HfAgCuIn (110) surface (F4̄3m), 6.9 Å thick layer; HSE06; theoretical band gap: 0.00 eV
Hf2MoPd (P4/mmm), (110) surface, 7.0 Å film; r2SCAN; theoretical band gap: 0.00 eV
InSbTe₃ (P2/m), 2D form, thickness 1 layer; LDA; theoretical band gap: 0.00 eV
ZrO₂I₂ (P1̄); HSE06+D3; theoretical band gap: 3.24 eV
W₃Mo₂Ni (010) surface (Amm2), 8.1 Å thick layer; HSE06; theoretical band gap: 0.00 eV
NiCuAl₂ (R3m); HSE06; theoretical band gap: 0.00 eV
Cr₂Pd₂C, thin film exposing the (101̄1) face, film thickness ~7 Å, plane indexed on the ordered lattice, Ti replacing the outermost Cr atoms; PBEsol+DMFT; theoretical band gap: 0.00 eV
Mg₂NiAg (110) surface (Fm3̄m), 8.9 Å thick layer; r2SCAN; theoretical band gap: 0.00 eV